Q: What does RPBE on r2SCAN geometries give for rhodium diffusing by the vacancy mechanism in orthorhombic TiSi (Pnma, No. 62) (on the Ti site, paired with a V_Ti, axes b < c < a) (remark: not checked against measurements; activation energies built on it missed their lab check)?
A: The migration barrier (along [010]) is 3.06 eV, the upper bound on the migration barrier (in all three dimensions) is 3.45 eV and the top of the highest hop in which the guest moves (above the lowest guest-vacancy pair) is 1.78 eV.

Task: estimate the PBEsol on r2SCAN geometries result for silver diffusing by the vacancy mechanism in hexagonal TaN (P-62m, No. 189) (replacing tantalum, with a tantalum-site vacancy as its partner) (remark: not checked against measurements; activation energies built on it missed their lab check).
Answer: migration barrier (along [001]) 4.43 eV, upper bound on the migration barrier (in all three dimensions) 5.90 eV and top of the highest hop in which the guest moves (above the lowest guest-vacancy pair) 4.19 eV

Q: What does DFT-PBEsol give for Cu migration by the vacancy mechanism in rock-salt ZrN (Fm-3m) (path: the lowest for long-range travel, on Zr's site, paired with a vacancy of Zr) (remark: not checked against measurements)?
A: The migration barrier is 3.13 eV, the migration volume (positive if pressure raises the barrier) is 2.1 Å³, the slope of the migration barrier with tensile biaxial strain in the (001) plane (minimum over orientations) is -102 meV/%, the slope of the migration barrier with tensile biaxial strain in the (001) plane (maximum over orientations) is -26 meV/%, the slope of the migration barrier with tensile strain under uniaxial stress along [100] (minimum over orientations) is -51 meV/% and the slope of the migration barrier with tensile strain under uniaxial stress along [100] (maximum over orientations) is 13 meV/%.

Task: estimate the DFT (r2SCAN) result for diffusion of the interstitial H in bulk IrAl (remark: this method missed its lab check).
Answer: migration barrier 0.56 eV

Task: estimate the PBEsol on r2SCAN geometries result for yttrium diffusing by the vacancy mechanism in cubic ScAl (Pm-3m, No. 221) (starting from Y_Al + V_Al, lowest-energy pair with Y moved to the Sc site) (remark: not checked against measurements; the whole cell distorts, so it may depend on the cell's size; an upper bound; activation energies built on it missed their lab check).
Answer: migration barrier (in all three dimensions) 3.02 eV and top of the highest hop in which the guest moves (above the lowest guest-vacancy pair) 1.76 eV

Q: What does DFT (r2SCAN) give for magnesium interstitial migration in orthorhombic IrSi (Pnma, No. 62) (lattice parameters b < a < c) (remark: not checked against measurements)?
A: The migration barrier (along [010]) is 1.25 eV, the migration barrier (within the (100) plane) is 1.75 eV, the migration barrier (in all three dimensions) is 2.18 eV, the solution energy at the highest saddle (against bulk Mg) is 2.84 eV, the energy of the true interstitial above the lowest form, where it takes a host atom's site is 0.85 eV and the migration barrier as a true interstitial, never resting on a host atom's site is 0.90 eV.

Task: estimate the RPBE result for diffusion of the interstitial O along the coincidence interface of tetragonal MoSi2(110) with β-Si3N4(0001) (lattices matched 3:1 by surface cells, in-plane rotation 29.9°, Si3N4 lattice strained to fit by 3.1% and 2.8%) (remark: the same calculation in r2SCAN missed its lab check; an idealized interface; some host atoms leave their sites in the lowest form).
Answer: migration barrier (along [-111]) 1.27 eV, migration barrier (in the plane, perpendicular to [-111]) 1.27 eV, migration barrier in the easiest direction minus the bulk's 0.46 eV and migration barrier in the easiest direction minus the bulk's, plus the segregation energy -3.09 eV

Task: estimate the PBEsol on r2SCAN geometries result for tin interstitial migration in cubic HfN (Fm-3m, No. 225) (remark: not checked against measurements).
Answer: migration barrier (in all three dimensions) 3.26 eV, solution energy at the highest saddle (against bulk Sn) 16.45 eV, energy of the true interstitial above the lowest form, where it takes a host atom's site 2.95 eV and migration barrier as a true interstitial, never resting on a host atom's site 0.42 eV